First-principles data

GdPdSb(10-10) slab in P6_3mc, film thickness 15.8 Å / PBEsol / DOS within ~0.2 eV of EF 0.256 states/eV per atom / electron spin polarization in an energy window around EF 27.00 % / maximum local spin moment 6.972 μB
Y6NiIn2 in P-62m, substitutional tantalum on the yttrium site (14-fold site), on 1 of 18 sublattice sites / HSE06 / substitutional energy 1.3 eV
TiNi2ZnAl4 in I4/mmm, Nb substituting for Ti, 1 in 4 / optB88-vdW / DOS within ~0.4 eV of EF 0.390 states/eV per atom
Ta2Nb2As5P3 in Cm, neutral antisite arsenic on the tantalum sublattice (next to 4 As, 1 Nb, 4 P and 2 Ta), 36 atoms per supercell, pure elements as reference / LDA (remark: doubtful: it includes the strain energy of another functional's geometry) / formation energy 3.9 eV
Hf5WCu2 in Fmmm / PBEsol / DOS within ~0.4 eV of EF 0.993 states/eV per atom
Zn2SiF8(100) slab in C2/m, film thickness 8.7 Å / PBEsol / conduction band minimum below the vacuum level 4.3 eV
Ag3CuIn4Te8 in P-4, substitutional zirconium on the indium site (site 2 of 3), on 1 of 8 sublattice sites / GAM / net spin magnetisation per cell 0.927 μB / maximum local spin moment 0.556 μB
Li2UBr6 in P-31c, sheet, 1 layer / r2SCAN+D3(BJ) (remark: not the ground state; doubtful: the reference from which the result counts may be unsound) / energy of cleavage 0.2 J/m^2